Simulation summary

| Compound | System | Functional | Remark | C_Q(¹⁷O) [MHz] | Asymmetry η$_Q$ of the quadrupole coupling tensor |
|---|---|---|---|---|---|
| amorphous InGaZnO4 of low density (5.53 g/cm³) | O atom (bonded to 1 Ga and 2 Zn at 1.80 to 1.97 Å), defect-free, quenched sample 1 | r²SCAN | such values missed their lab check; a learned potential made the glass; the sign means little, as η is near 1 | 4.53 | 0.94 |